Computed values

Formula	Space group	Functional	ΔE_f [eV per atom]
Zn2MgK3As3O12	C2, no. 5	MACE-MPA-0 (machine-learned potential)	-1.82